First-principles data

A sheet of Ag2CrBr6 (R-3) (1 layer) was studied in r2SCAN+rVV10, where its net magnetic moment equals 0.2 μB per atom.

Within PBEsol, a (11-20)-oriented slab of TbB$_{2}$ (about 8 Å thick, with Sc for the outermost Tb) is found to have a net magnetic moment of 1.2 μB per atom.